According to r2SCAN, the (101) surface plane of Ba2BiO4 (I4/mmm) has a γ_surf of 0.45 J/m^2.

At the r²SCAN+rVV10 level, the (331) surface plane of luzonite-type InGa3N4 (remark: may be polar) shows a γ_surf of 2.38 J/m^2.

According to r2SCAN, the (110) surface plane of Sr3PbO4 (Pm-3m) has a γ_surf of 0.74 J/m^2.

At the r2SCAN level, the (116) surface plane of GeSi3C4 (I-42m) (remark: may be polar) shows a γ_surf of 3.36 J/m^2.